Formula & Space group & Case & Theory & Remark & Result \\
\hline
L12-ordered Fe3Pt & - & -3% isotropic strain within the (111) plane & MEAM (force field) & - & lowest optical-branch frequency at the BZ center (negative for an imaginary mode) 140.9 1/cm \\
RbCdP & P63/mmc & - & DFT (PBEsol) & - & lowest optical-branch frequency at the BZ center (negative for an imaginary mode) 44.51 1/cm; κ_l,avg (300 K) 2.121 W/mK; κ_ph(300 K) perpendicular to the c axis 2.556 W/mK; κ_L,c(300 K) 1.251 W/mK; directionally averaged lattice thermal conductivity at 300 K without isotope scattering 2.147 W/mK \\
BaGe2O5 & C2/c & - & rigid-ion Morse (force field) & - & lowest optical-branch frequency at the BZ center (negative for an imaginary mode) 54.27 1/cm \\
GaSCl & P21/m & - & HSE06+D3 & - & lowest optical-branch frequency at the BZ center (negative for an imaginary mode) 59.93 1/cm \\
Sc2InAlN4 & Pm & -1% axial strain in the [010] direction & r2SCAN meta-GGA & - & lowest optical-branch frequency at the BZ center (negative for an imaginary mode) 116.4 1/cm; direction-averaged optical dielectric constant 5.867; directionally averaged long-wavelength refractive index 2.422 \\
Mg8Cu2AlZn & P422 & - & SevenNet-l3i5 (machine-learned potential) & - & lowest optical-branch frequency at the BZ center (negative for an imaginary mode) 91.09 1/cm \\
AgCuBi2Se4 & I-4 & at 4 gigapascals & DFT (PBEsol) & - & lowest optical-branch frequency at the BZ center (negative for an imaginary mode) -42.99 1/cm \\
TiRuNi2 & P4/mmm & - & MACE-MPA-0 (machine-learned potential) & - & lowest optical-branch frequency at the BZ center (negative for an imaginary mode) 135.5 1/cm \\
Mn3Co4Pb & I4/mmm & - & r2SCAN meta-GGA & - & lowest optical-branch frequency at the BZ center (negative for an imaginary mode) 126.6 1/cm \\
Ir4GeSi & P4/mmm & on the lattice of Ni4GeSi & DFT (PBEsol) & - & lowest optical-branch frequency at the BZ center (negative for an imaginary mode) 131.7 1/cm \\
PbCd2Te3 & Pmn21 & - & DFT (PBEsol) & - & lowest optical-branch frequency at the BZ center (negative for an imaginary mode) 12.11 1/cm; direction-averaged optical dielectric constant 9.170; directionally averaged long-wavelength refractive index 3.028 \\
1T-TiS2 & P-3m1 & +1% axial strain in the [11-20] direction & GFN1-xTB (tight binding) & doubtful: it relaxed to a cell whose proportions differ from the given one's by over 8% & lowest optical-branch frequency at the BZ center (negative for an imaginary mode) 223.7 1/cm \\